{"formula": "one N atom replacing one O atom in a-InGaZnO4 cooled at a rate of 270 K ps⁻¹", "case": "at an O site originally bonded to Ga at 1.82 Å, In at 2.13 Å, In at 2.18 Å", "xc": "DD-PBE0", "remark": "a learned potential made the glass; not checked against measurements, and a related check on crystals missed; one site in one model", "V_O filling energy per ½N2 (charge 0 vacant, -1 occupied, εF at the CBM, negative if energy is released) [eV]": 0.49, "V_O filling energy per ½N2 (charge +2 vacant, -1 occupied, εF at the CBM, negative if energy is released) [eV]": -0.63}